r2SCAN ΔSCF on r2SCAN+rVV10 geometries run on clean Cu(111), C atom (in a molecule with no bond to the surface; bonded to 3 H and C; one of 3 alike) of intact adsorbed NEt3, 1.14 nm⁻² coverage (remark: its lab check passed, but had no case like this; the hole is probably overscreened in this small cell; a charge-transfer final state, so the main line may lie higher) finished: C 1s core-level binding energy (CLBE, Fermi-level reference, aligned to one measured peak) = 284.93 eV
DFT-HSE06 run on quartz (SiO2) [P3_221, trigonal], germanium replacing silicon adjacent to gallium replacing silicon, charge 0, spin 1/2, about C1 symmetry, nucleus: O with 1 Si at 1.60 Å and 1 Ga at 1.78 Å, 2.75 Å from the atom with the most spin (remark: HSE06, which gave the structure, may spread the hole too far) finished: integrated p spin density inside the atomic PAW sphere = 0.047 electrons
TASK run on a Si vacancy near the interface of SiO2 on Si0.75Ge0.25(110) strained to Si, 0.8 Å into the Si0.75Ge0.25 from interface 2, at a site bonded to 1 O + 3 Si (remark: one site in one model; includes a wider rearrangement of the stack; its rebonding leaves an atom further out short of a bond; not converged with the cell's size; the same calculation in HSE06 missed its lab check) finished: effective correlation energy U_eff at charge state +1 = -0.90 eV, effective correlation energy U_eff at charge state 0 = 2.26 eV
DFT-HSE06 run on MgO, titanium replacing magnesium adjacent to gallium replacing magnesium, charge 0, spin 1/2, about C2v symmetry, nucleus: O with 5 Mg at 2.01 to 2.16 Å and 1 Ga at 2.24 Å, 3.5 Å from the atom with the most spin, mean of 2 alike (remark: this charge is never the stable one) finished: oxygen-17 hyperfine interaction tensor eigenvalue closest to zero = 12.5 MHz, ¹⁷O HFC principal value Aii (second largest in magnitude) = 13.9 MHz, ¹⁷O principal hyperfine coupling constant (largest in magnitude) = 17.9 MHz, A_iso^core(¹⁷O) = -0.68 MHz
DFT-HSE06 run on AlN, aluminum vacancy defect adjacent to zirconium replacing aluminum, charge -1, spin 1/2, about C1 symmetry, nucleus: N with 4 Al at 1.89 to 1.90 Å, 2.89 Å from the atom with the most spin, the higher in isotropic coupling's size of 2 such finished: ¹⁴N isotropic hyperfine coupling constant = 4.37 MHz, ¹⁴N anisotropic hyperfine constant b (A∥ = a + 2b) = 2.03 MHz, CQ(¹⁴N) = -0.05 MHz, Voronoi spin population of the atom = 0.035 electrons, s-projected spin magnetization within the atom's PAW sphere = 0.002 electrons, integrated p spin density inside the atomic PAW sphere = 0.025 electrons
r2SCAN on r2SCAN+rVV10 geometries run on amorphous phase of InGaZnO4, one Ar atom, in the limiting constriction of one cell, whose centre lies 0.75 Å from the nearest atom of the undistorted network, shortest contact 2.70 Å for Ar···In (remark: not checked against measurements; a learned potential made the glass; bonds of the glass change; the gas only turns or shifts at the saddle; a lower path may be missing) finished: permeation activation energy EP (maximum along the most favorable pathway through the glass, measured from the free gas) = 4.71 eV, activation energy for diffusion, from the most stable site to the top of the easiest path through the glass = 2.77 eV
PBEsol (partly with r2SCAN force constants) + T-matrix and Boltzmann transport run on InAs, tin replacing arsenic, charge state +1, 2 unpaired electrons, free-carrier scattering neglected, defect concentration 1 × 10²⁰ cm⁻³ (remark: the same calculation in r2SCAN missed its lab check on dopants that give free carriers; the defect's scattering is probably a little low; leaves out scattering by the defect's spin or reorientation; rough, as its electronic state depends on the k-points; the host's gap nearly or wholly closes in this functional) finished: κ_lat(200 K) = 15.6 W/(m·K), κ_lat(400 K) = 8.62 W/(m·K), κ_lat(600 K) = 5.87 W/(m·K)
optB86b-vdW run on a 6-layer stack of MoS2 in AbA BcB CaC AbA CaC BcB stacking, sites lettered from the bottom, anions in capitals (remark: not checked against measurements) finished: interlayer spacing between layers 1 and 2 from the bottom (nearest atomic planes) = 3.037 Å, interlayer spacing between layers 2 and 3 from the bottom (nearest atomic planes) = 3.035 Å, interlayer spacing between layers 3 and 4 from the bottom (nearest atomic planes) = 3.036 Å, interlayer spacing between layers 4 and 5 from the bottom (nearest atomic planes) = 3.036 Å, interlayer spacing between layers 5 and 6 from the bottom (nearest atomic planes) = 3.037 Å
DFT-HSE06 run on hexagonal GeO2, Co_i migration, path: the lowest for long-range travel along one line, charge +2 (remark: a rival form or path lies close; not checked against measurements) finished: ΔVm (> 0 if the migration barrier rises under compression) = -2.8 Å³
LAK on r2SCAN geometries run on amorphous In-Ga-Zn oxide (In:Ga:Zn = 2:1:3), O atom (neighbours Zn at 2.01 Å (which has 4 O), In at 2.13 Å (5 O), In at 2.16 Å (5 O), In at 2.23 Å (5 O); 2.6 Å from the defect) at an O vacancy holding two H (charge 0; as two H on metals; the missing O was bonded to 3 In and 1 Zn; nearest metals In at 2.0 Å, In at 2.1 Å, Zn at 2.5 Å, In at 2.6 Å and Zn at 3.2 Å) (remark: such values missed their lab check; a learned potential made the glass) finished: ¹⁷O quadrupolar coupling constant C_Q = -3.25 MHz, asymmetry parameter η of the electric field gradient tensor = 0.32
harmonic transition-state theory on r2SCAN+rVV10//rev-vdW-DF2 run on reaction Rh(CH2CHCH2)(CO)2* → Rh(CH2CHCH)(CO)2* + H* on Si-terminated MnP-type RhSi(011) (axes b < a < c) precovered with 12.6 H per nm², surface cell area 1.58 nm² (remark: the same calculation in rev-vdW-DF2 missed its lab check on clean surfaces' barriers; the layer rearranges into a higher form than its reference, and a lower one may exist; may be too fast, as any rise to the separated fragments isn't counted) finished: log10(kf/s⁻¹) at 200 °C = -6.8, log10(kf/s⁻¹) at 300 °C = -3.2, log10(kf/s⁻¹) at 400 °C = -0.6, decadic logarithm of the reactive sticking coefficient at 300 °C in the absence of blocking by the layer = -8.2
r2SCAN+rVV10//rev-vdW-DF2 run on atomic Cl on Si-terminated Mo3Si(110) with 14.8 Si per nm² preadsorbed, surface cell area 1.35 nm² (remark: the same calculation in rev-vdW-DF2 missed its lab check on clean surfaces; the surface itself rearranges; the layer rearranges into a higher form than its reference, and a lower one may exist; the layer has a lower arrangement that the search missed) finished: E_ads (negative if bound) = -3.34 eV, weakening of adsorption relative to the clean surface (positive if weaker) = 0.00 eV
r2SCAN on HSE06 geometries run on monoclinic ZrO2, niobium replacing zirconium adjacent to nitrogen replacing oxygen, charge +1, spin 1/2, on the O site with 3 Zr at a mean 2.09 Å, about C1 symmetry, nucleus: N with 1 Nb at 2.02 Å and 2 Zr at 2.19 to 2.25 Å, part of the defect and with the most spin (remark: this charge is never the stable one; in a test radical the isotropic part was over 25% off the all-electron value) finished: ¹⁴N isotropic hyperfine coupling constant = 42.3 MHz, ¹⁴N anisotropic hyperfine constant b (A∥ = a + 2b) = 35.9 MHz
RPBE//rev-vdW-DF2 run on ZrF4* + H* → ZrF3* + HF* step on Al-terminated ZrAl3(110) with the D0₂₃ structure (remark: a lower minimum lies just before the saddle) finished: energy barrier measured from the isolated adsorbed reactants = 2.85 eV
TASK run on a C dangling bond (backed by three C, a C on a Si site of the top layer) with added NH2 near the interface of SiO2 on the polar faces of 4H-SiC (model 4), 1.1 Å into the 4H-SiC from interface 1, the Si face, (0001), of 4H-SiC against SiO2 (remark: one site in one model; shallow levels aren't counted; a lower structure may be missing; the defect moves or rebonds away from this site; its depth differs with its charge) finished: trap charge state in equilibrium with EF at Ev of 4H-SiC = 1 e, equilibrium defect charge with EF aligned to the bottom of the conduction band of 4H-SiC = 0.00 e
transition-state theory with Eckart tunneling on CCSD(T)//ωB97X-D3(BJ) run on Pt(CH3)(OH)(CO)2 + H2O → Pt(OH)2(CO)2 + CH4 (gas-phase protonolysis) (remark: the same calculation in ωB97M-V missed its lab check on rates; its basis overbinds saddles with such heavy atoms, so the barrier is probably too low) finished: log10 k at 100 °C (high-pressure limit, k in cm³ molecule⁻¹ s⁻¹) = -42.8, log10 k at 200 °C (high-pressure limit, k in cm³ molecule⁻¹ s⁻¹) = -36.9, log10 k at 300 °C (high-pressure limit, k in cm³ molecule⁻¹ s⁻¹) = -32.8, log10 k at 400 °C (high-pressure limit, k in cm³ molecule⁻¹ s⁻¹) = -29.9